Simulation summary

| crystal | space group | theory | remark | enthalpy of mixing ΔH_mix from the P3m1 end members MgZnSSe and CdZnSSe [meV/atom] |
|---|---|---|---|---|
| Cd1 Mg2 S3 Se3 Zn3 | P31m | HSE06 hybrid DFT | doubtful: it includes the strain energy of another functional's geometry | -1.265 |